rhombohedral Ag-Cu compound AgCu6 in R-3, rhombohedral, (11-20) surface plane, 3.4-Å-thick slab by DFT-HSE06 (remark: doubtful: it includes the strain energy of another functional's geometry) => surface formation energy 1.35 J/m2
cubic uranium palladium antimonide U3Pd3Sb4 in I-43d, cubic by SOGGA => largest local spin magnetic moment μ_spin 2.010 μ_B
CdZn3S3Te in Cm, (010) surface, 7.9 Å film by DFT-r2SCAN => surface formation energy 0.22 J/m2
V7Si in I4/mmm, (100) surface, 8.4 Å film by DFT (LDA) => work function φ 4.97 eV
orthorhombic ordered Ga0.5Al0.5As0.5Sb0.5 in Pmm2, orthorhombic, (100) surface plane, 6.3-Å-thick slab by DFT-PBEsol => surface formation energy 0.71 J/m2
tetragonal ordered Ta1.5Nb1.5In in I4mm, tetragonal by DFT-HSE06 => volume per atom 18.7 Å^3/atom
CsCl-type ErZn, (110) surface plane, 7.4-Å-thick slab by DFT-PBEsol => calculated energy gap 0.00 eV
trigonal strontium lanthanum copper antimonide SrLaCu2Sb2 in P-3m1, trigonal by DFT-PBEsol => DOS near EF (about ±0.4 eV) 0.389 states/eV per atom
tetragonal francium rubidium tantalum telluride FrRb2TaTe4 in I-42m, tetragonal by HISS => calculated energy gap 2.32 eV
NiCu3Al3 in R3m by DFT-HSE06 (remark: doubtful: it includes the strain energy of another functional's geometry) => formation energy -0.19 eV/atom
monoclinic ordered Cd0.4Hg0.2Zn0.4S in Cm, monoclinic, (010) surface plane, 7.9-Å-thick slab by DFT-PBEsol => surface formation energy 0.39 J/m2
tetragonal TiSiO4 (titanium orthosilicate) in P-42_1m, tetragonal, (100) surface plane, 10.9-Å-thick slab by r²SCAN+D3(BJ)-ATM => E_vac − E_VBM 7.98 eV
trigonal hafnium zirconium carbide Hf2ZrC3 in P-3m1, trigonal, neutral carbon vacancy (VC) (site 3 of 4), 36-atom supercell by DFT-PBEsol => DOS near EF (about ±0.4 eV) 0.158 states/eV per atom
triclinic barium copper bismuth telluride BaCuBiTe3 in P-1, triclinic, neutral copper-on-bismuth antisite defect (CuBi), 36-atom supercell, elemental reference states by AM05 (remark: doubtful: it includes the strain energy of another functional's geometry) => ΔEf 1.44 eV
orthorhombic Ta-Ir compound TaIr in Pmma, orthorhombic, niobium incorporated on the tantalum sublattice (NbTa) (site 2 of 2), with 8.33% niobium by optB88-vdW => DOS near EF (about ±0.4 eV) 0.777 states/eV per atom
trigonal niobium germanide Nb10Ge7 in P-31m, trigonal, neutral germanium vacancy (VGe) (6-fold site), germanium-rich, 34 atoms/cell by r²SCAN+SOC => ΔEf 1.44 eV
monoclinic Cr-Pt-Al compound CrPt2Al4 in C2/m, monoclinic, germanium incorporated on the aluminum sublattice (GeAl) (11-fold site), substituted fraction x = 1/24 by MS-B86bl => DOS near EF (about ±0.4 eV) 0.189 states/eV per atom, spin polarization near the Fermi level -0.07 %, total spin moment per cell 0.105 μ_B, largest local spin magnetic moment μ_spin 3.058 μ_B
monoclinic Cu2HgSe3SnTe in Cm, monoclinic, neutral tin vacancy (VSn), 32-atom supercell by DFT-r2SCAN => DOS near EF (about ±0.4 eV) 0.479 states/eV per atom
orthorhombic GeSe2 (germanium diselenide) in Fdd2, orthorhombic, beryllium incorporated on the germanium sublattice (BeGe) (site 2 of 2), substituted fraction x = 1/12 by DFT-HSE06 => calculated largest spacing between adjacent energy levels near the Fermi level 2.196 eV, calculated energy separation between the highest filled and lowest empty states 2.196 eV; vs experimental value: undoped GeSe2 (amorphous): optical gap = 2.18 eV (298 K, Tauc gap)
tetragonal Mg-Pt-Ni compound Mg2Pt9Ni in P4/mmm, tetragonal by DFT-r2SCAN => cell length a 3.896 Å, c 11.71 Å
monoclinic cobalt ruthenium phosphide CoRuP2 in P2_1/m, monoclinic, (001) surface plane, 17.3-Å-thick slab by DFT-PBEsol => work function φ 5.20 eV
monoclinic Ag8As2Sb in C2/m, monoclinic by DFT-r2SCAN => volume per atom 19.7 Å^3/atom
tetragonal Mn-Fe-Al compound MnFeAl in P4/nmm, tetragonal by DFT-HSE06 => magnetic moment 2.15 μB per atom
Cu2HfAs2 in P-3m1, S substituting for As, 1 in 18 by DFT-r2SCAN => cell length a 3.916 Å, c 6.351 Å, average distance from the impurity site to the 7 nearest atoms 2.559 Å, lattice volume change on a per-atom basis -0.393 %
orthorhombic strontium palladium indium germanide Sr2Pd3InGe4 in C222, orthorhombic, aluminum incorporated on the germanium sublattice (AlGe) (site 2 of 3), substituted fraction x = 1/12 by r²SCAN+SOC (remark: doubtful: it includes the strain energy of another functional's geometry) => substitutional energy -0.42 eV
trigonal titanium vanadium sulfide TiVS2 in P-31m, trigonal by TPSS => calculated energy gap 0.00 eV
ZnInPS in R3m, Ga substituting for Zn, 1 in 7 by r²SCAN50 => calculated energy separation between the highest filled and lowest empty states 2.499 eV, total spin moment per cell 1 μ_B, largest local spin magnetic moment μ_spin 0.313 μ_B
orthorhombic Y-Zr-Zn compound YZr5Zn6 in Immm, orthorhombic, neutral zinc-on-zirconium antisite defect (ZnZr) (site 2 of 3), 24-atom supercell, elemental reference states by DFT-r2SCAN => ΔEf 0.96 eV
α-sodium monouranate, (100) surface plane, 8.5-Å-thick slab by r²SCAN+D3(BJ) => electron affinity (EA) 4.19 eV
Ag5Al in Cmmm, neutral Ag vacancy (site 1 of 3), 36-atom cell, Ag-rich by DFT-PBEsol => ΔEf 0.83 eV
tetragonal Ni-Cu-Al compound NiCu4Al5 in P4/mmm, tetragonal, (101) surface plane, 8.7-Å-thick slab by DFT-PBEsol => work function φ 4.47 eV
InGaAl4P6 in P3m1, neutral Al vacancy (site 2 of 4), 36-atom cell by DFT-r2SCAN => average nearest-neighbor outward relaxation at the defect site 0.028 Å, largest host-atom relaxation distance 0.037 Å